cubic yttrium monophosphide (YP) (space group Fm-3m) was studied in PBE, where its K0 equals 86 GPa.
Within PBE, rhombohedral NiCoLa2 (space group R3m) (P = 6 GPa) is found to have a volume change of -13.88 %.